{"compound": "4H-SiC", "space_group": "P63mc", "system": "Mg on C's site, 4H polytype, quasi-cubic (k) C site, charge +2, 2 unpaired electrons, Mg relaxed off the site, no free-carrier scattering, averaged over directions", "method": "r2SCAN + T-matrix and Boltzmann transport", "remark": "this method missed its lab check on dopants that give free carriers; the defect's scattering is probably a little low; leaves out scattering by the defect's spin or reorientation; may not be converged in the phonon mesh; rough, as it's largely extrapolated to long waves", "lattice part of the thermal conductivity at room temperature with 1 × 10²¹ defects per cm³ [W/m·K]": 59.9}
{"compound": "ZnInGaO4 (indium gallium zinc oxide)", "space_group": "R3m, no. 160", "system": "erbium substitutional on gallium, ordered structural model, uncharged defect, orientation-averaged", "method": "r2SCAN + T-matrix and Boltzmann transport", "remark": "this method missed its lab check; the real, disordered material conducts heat much less well", "κ_ph (T = 300 K, n_def = 1 × 10¹⁷ cm⁻³) [W/m·K]": 24.8, "phonon heat conductivity for 1 × 10¹⁸ defects per cubic centimetre at room temperature [W/m·K]": 24.7, "300 K lattice thermal conductivity at a defect density of 1E19 cm-3 [W/m·K]": 24.0, "lattice heat conductivity for 1 × 10²⁰ defects per cubic centimetre at room temperature [W/m·K]": 20.2, "lattice part of the thermal conductivity at room temperature with 1 × 10²¹ defects per cm³ [W/m·K]": 12.4}